cubic Cs₂LiCeI₆ in Fm3̄m | r2SCAN+U | nearest-neighbour Li–I distance: 2.98 Å | nearest-neighbour Ce–I distance: 3.12 Å | nearest-neighbour Cs–I distance: 4.31 Å
monoclinic Na₂CeAcSe₄ in P2/m | r2SCAN+rVV10 | nearest-neighbour Ce–Se distance: 2.99 Å | nearest-neighbour Na–Se distance: 3.04 Å | nearest-neighbour Ac–Se distance: 3.08 Å
orthorhombic Ca₃Ag₄Sn₄ in Immm | r2SCAN meta-GGA | nearest-neighbour Ag–Sn distance: 2.74 Å | nearest-neighbour Ca–Sn distance: 3.30 Å | nearest-neighbour Ca–Ag distance: 3.35 Å
monoclinic La₄PtS₇ in C2/m | r2SCAN meta-GGA | nearest-neighbour Pt–S distance: 2.35 Å | nearest-neighbour La–S distance: 2.75 Å
Fr3Cu2Cl8 in C2/m | r2SCAN+rVV10 | nearest-neighbour Cu–Cl distance: 2.19 Å | nearest-neighbour Fr–Cl distance: 3.53 Å
orthorhombic Fe₄Ni₃Pt in Pmma | r2SCAN meta-GGA | Fe–Fe nearest-neighbor distance: 2.47 Å | nearest-neighbour Fe–Ni distance: 2.53 Å | nearest-neighbour Ni–Pt distance: 2.57 Å
cubic Ti₃BiH in Pm3̄m | r2SCAN meta-GGA | nearest-neighbour Ti–H distance: 2.11 Å | nearest-neighbour Ti–Bi distance: 2.98 Å
triclinic C₈H₆BrN₃O₂ in P1̄ | r2SCAN+rVV10 | nearest-neighbour H–N distance: 1.04 Å | nearest-neighbour C–H distance: 1.08 Å | nearest-neighbour C–O distance: 1.21 Å | nearest-neighbour C–N distance: 1.32 Å | C–C nearest-neighbor distance: 1.38 Å | nearest-neighbour C–Br distance: 1.89 Å
hexagonal SnTaTe₂ in P6̄m2 | r2SCAN+rVV10 | nearest-neighbour Ta–Te distance: 2.77 Å | nearest-neighbour Sn–Te distance: 3.14 Å
hexagonal CsRb₄KSb₂ in P6̄m2 | r2SCAN+rVV10 | nearest-neighbour Cs–Sb distance: 3.66 Å | nearest-neighbour K–Sb distance: 3.66 Å | Rb–Rb nearest-neighbor distance: 3.66 Å | nearest-neighbour Rb–Sb distance: 3.69 Å
tetragonal Sc₃ZrO in P4/mmm | r2SCAN meta-GGA | nearest-neighbour Sc–O distance: 2.20 Å | nearest-neighbour Sc–Zr distance: 3.19 Å
Ce4Y2O11 in P-4m2 | r2SCAN meta-GGA | nearest-neighbour Y–O distance: 2.15 Å | nearest-neighbour Ce–O distance: 2.27 Å